evGW0 predicts that ZnTiN2 (zinc titanium nitride) [P-4m2] has a computed bandgap of 2.92 eV. r2SCAN gives Be2Ga2Nb3Si2 [Immm] a computed bandgap of 0.00 eV. r2SCAN predicts that Be3GeN5P [P1] has a computed bandgap of 4.07 eV. r2SCAN+rVV10 gives BiV3O9 [C2/m] a computed bandgap of 1.71 eV.